At the LDA level, a (100)-oriented tetragonal zirconium nickel germanide Zr4NiGe surface (I422, tetragonal) (9.7 Å slab) shows a theoretical bandgap of 0.00 eV.